DFT results

OH-terminated Si(111) (one OH per top-layer Si), etch step (*Si)3Si(OH) + HCl(g) → (*Si)2SiCl(OH) + *SiH (HCl breaking the Si-Si back bond), 1.15 nm² cell / r2SCAN+rVV10 / length of the new Si-Cl bond in the product 2.11 Å / length of the new Si-H bond in the product 1.50 Å
Si0.5Ge0.5(100)-(2×1) with its dimer atoms each bearing one Cl, etch step (*Si)2SiCl2 + Cl(g) → (*Si)SiCl3 + *Si• (Cl• breaking the Si-Si back bond; once the site has reacted with 1 Cl2), at a site where one Si atom starts bonded to Cl at 2.04, Cl at 2.06, Si at 2.33, Si at 2.34 Å, 1.22 nm² cell / r2SCAN+rVV10 (remark: includes the strain of a crowded layer; one random arrangement of the alloy; the path was followed in a higher electronic state) / length of the new Si-Cl bond in the product 2.05 Å